- monoclinic Ge₇C (Cm): PBEsol (remark: without LO-TO splitting) top zone-centre optical mode 547 cm-1
- monoclinic AgZnGaS₃ (Cm): HSE06 computed minimum direct energy gap 1.931 eV
- Hf2CN4 (P-3m1), -1% uniaxial strain along [0001]: HSE06 cell length a 3.514 Å, c 7.918 Å, volumetric mass density 8.334 g cm⁻³, average nearest-neighbour interatomic distance 1.712 Å, shortest C nearest-neighbour distance 1.222 Å, longest C bond length in the first coordination shell 1.222 Å
- tetragonal YAu₄ (I4/mmm): optB86b-vdW average DOS within approximately ±0.2 eV of the Fermi level 0.388 states/eV per atom
- trigonal Si₅Sn (P3m1): BLYP (remark: doubtful: it includes the strain energy of another functional's geometry) formation energy from the elements 0.14 eV per atom
- Li2Tl2STe3 (C2): LDA (remark: doubtful: it includes the strain energy of another functional's geometry) formation energy from the elements -0.47 eV per atom
- LaRh2Cu4 (I4/mmm): PBEsol bulk modulus K 153 GPa
- orthorhombic YAl₂N₃ (Cmc2₁): r2SCAN-L computed minimum direct energy gap 2.602 eV
- cubic K₂Pb₂O₃ (I2₁3): PBEsol static dielectric constant 10.9
- Lu2CN2O2 (P63/mmc): SevenNet-l3i5 (machine-learned potential) bulk modulus K 136 GPa
- orthorhombic HgBe₃S₂Se₂ (Pmm2): evGW0@r2SCAN computed energy band gap 2.74 eV
- trigonal Nb₂TiSiC₄ (P3m1), +1.6% strain applied along the [11-20] axis: MS1 average DOS within approximately ±0.2 eV of the Fermi level 0.426 states/eV per atom, E_strain 1.621 meV/atom, axial stress under uniaxial loading (tensile positive) 2.609 GPa
- Ca2SiTe4 (I-42m): PET-MAD-S 1.6+D3(BJ) (machine-learned potential) frequency of the lowest Γ-point optical mode (negative values denote imaginary frequencies) 15.44 cm-1
- rhombohedral LaNiAl₄Ge₂ (R-3m): HSE06 cell volume per atom 19.5 Å³ per atom
- trigonal CsKNaAs (P-3m1): r²SCAN (remark: without LO-TO splitting) top zone-centre optical mode 156 cm-1
- orthorhombic GaInNAs (Pmn2₁), biaxially strained by -2% in the (001) plane: r2SCAN+SOC cell volume per atom 18.4 Å³ per atom
- Cr6AlSi (P4/mmm): r2SCAN+rVV10 (remark: doubtful) cell volume per atom 12.6 Å³ per atom
- monoclinic BiAsTe (C2/m), 1 GPa: HSE06+D3(BJ) (remark: without LO-TO splitting) top zone-centre optical mode 234 cm-1
- MgCd2Zn3Te6 (P3m1): PBEsol+D3(BJ) cell volume per atom 30.6 Å³ per atom
- orthorhombic Ga₄AlP₄As (Imm2): DD-r2SCANH computed minimum direct energy gap 2.275 eV
- orthorhombic NiCuIn (Imma): SevenNet-0 (machine-learned potential) (remark: without LO-TO splitting) top zone-centre optical mode 297 cm-1
- trigonal NiAuSn₂ (P-3m1): LDA average DOS within approximately ±0.4 eV of the Fermi level 0.431 states/eV per atom
- monoclinic NaO₂F₂ (C2/m): PBEsol frequency of the lowest Γ-point optical mode (negative values denote imaginary frequencies) 24.98 cm-1
- orthorhombic Mg₃RhGa₂ (Immm), uniaxially strained by +2% along [100], zero transverse strain: HSE06 (remark: doubtful: it relaxed to a cell whose proportions differ from the given one's by over 8%; without LO-TO splitting) top zone-centre optical mode 282 cm-1
- Si2GeC (Cm): PET-OMat-S (machine-learned potential) maximum zone-centre vibrational frequency of the computational cell 739.2 cm-1, E_mix (ref. SiC and SiGe, both P63mc) 245.6 meV/atom
- monoclinic H₂AlCoO₄ (Cm): r2SCAN+rVV10 (remark: doubtful: two programs disagree under rVV10) harmonic mean of the directional hole effective masses 3.220 m_0
- D019 Fe3Ga (P63/mmc), -1.6% biaxial strain in the (10-10) plane: r²SCAN (remark: without LO-TO splitting) top zone-centre optical mode 318 cm-1
- orthorhombic Al₄P₂AsSb (Amm2), biaxially strained by +0.75% in the (001) plane: PBEsol E_strain 0.850 meV/atom, average in-plane stress (σ_xx + σ_yy)/2 (tensile > 0) 0.793 GPa
- tetragonal Si₃GeSn₂ (I-4m2): B3LYP computed energy band gap 1.26 eV
- tetragonal PdAl₄Si (I4₁/amd): r²SCAN room-temperature resistivity 23.6 μΩ cm
- hexagonal Ba₂PdCuP₂ (P-6m2): PET-OMat-S (machine-learned potential) G_H 29.97 GPa, VRH Young's modulus 77.02 GPa, C11 109.4 GPa, C12 50.06 GPa, C13 32.19 GPa, C33 94.11 GPa
- Na2LiSb (P63/mmc): HSEsol computed minimum direct energy gap 1.273 eV